Calculated properties

RbCu2TaTe4 (#40) by the study of doping limits (r2SCAN, against HSE06's band edges) -> CBM energy minus n-type Fermi-level pinning energy 0.38 eV, p-type doping limit relative to the valence band maximum -0.37 eV, min(n-type doping limit below CBM, p-type doping limit above VBM) -0.37 eV
TmCuAgIn (#216), neutral Cu vacancy, Cu-rich growth conditions by r²SCAN -> ΔE_f 0.38 eV
In3VO6 (#148), (21-31) facet by r²SCAN (remark: may be polar) -> surface energy σ 1.20 J m⁻²
Mn3(BO3)2 (#58), (011) facet by r2SCAN+U -> VBM depth below vacuum 5.20 eV
PbLu2O2 (#139), (105) facet by r²SCAN -> surface energy σ 1.07 J m⁻²
BaAg2F4 (#88) by r²SCAN -> magnetic moment per atom 0.00 μB per atom
Nb2Pt3 (#71) by r²SCAN -> mass per unit volume 15.95 g/cc, ΔE vs. competing phases 21 meV atom⁻¹, atomisation energy per atom 6.71 eV/atom, DOS(E_F) 0.56 per eV per atom
K4Sn3Se8 (#68) by r2SCAN+rVV10 -> bulk modulus K 20 GPa
Ir2Pt (#164) by r²SCAN -> lowest E_f (antisite pair) 0.17 eV
LuCrO4 (I41/amd) by r2SCAN+U -> bulk modulus K 149 GPa
KPbIO6 (P312) by r²SCAN -> hole polaron level depth (ε_pol − E_VBM) 1.89 eV, hole self-trapping energy 0.614 eV
AlGeO3 (#162), neutral O vacancy, O-rich growth conditions by r²SCAN -> ΔE_f 4.80 eV